Simulation summary

Task: estimate the DFT-PBEsol result for Re_Si in rutile-type silicon dioxide (1 in 16).
Answer: substitution energy 6.5 eV

Q: What does SevenNet-l3i5 (machine-learned potential) give for Sb_Sn in orthorhombic Ag-La-Hg-Sn compound Ag₂La₄HgSn (Pmmm) (1 in 4)?
A: The substitution energy is -0.6 eV.

Q: What does r2SCAN+SOC give for C_B in hexagonal zirconium cobalt boride (ZrCo₃B₂) (P6/mmm) (1 in 12)?
A: The substitution energy is 1.1 eV.

Task: estimate the DFT-HSE06 result for Zn_Bi in rhombohedral barium bismuth tantalum oxide (Ba₂BiTaO₆) (R-3) (1 in 4) (remark: doubtful: it includes the strain energy of another functional's geometry).
Answer: substitution energy 0.3 eV